{"formula": "InBi2Te4", "sg": "#166", "case": "isolated sheet, 2-layer", "xc": "r2SCAN+D3(BJ)", "cleavage energy [J/m2]": 0.34}
{"formula": "Ga2SnI6", "sg": "R3", "case": "sheet, 4 layers", "xc": "r2SCAN+D3(BJ)", "cleavage energy [J/m2]": 0.18}